DFT results

HSE06 ΔSCF on r2SCAN geometries run on low-density amorphous InGaZnO4 (5.24 g/cm³), Zn atom (neighbours O at 1.86 and 1.97 Å; H at 1.57 Å; nearest metal Ga at 2.99 Å; 1.57 Å from the defect) at an O vacancy with one H 3.7 Å away (charge -1; as H on metal; the missing O was bonded to 1 In and 2 Zn; the metals nearest to the vacant site are In at 1.7 Å, Zn at 1.8 Å, Zn at 1.9 Å, Zn at 2.5 Å and Zn at 3.2 Å) (remark: not checked against measurements; a learned potential made the glass; metals trap two of the electrons, and in HSE06 such forms are almost never as stable as charge +1; without the cell's charged background, about 0.2 eV higher per unit of positive charge) finished: Zn 2p BE shift vs. mean Zn BE of the defect-free film = 0.55 eV